triclinic Ca12AgV7O32 (space group No. 1); hybrid DFT (HSE06); calculated bandgap 2.31 eV
cubic Sc3RhO6 (space group No. 206); hybrid DFT (HSE06); calculated bandgap 3.13 eV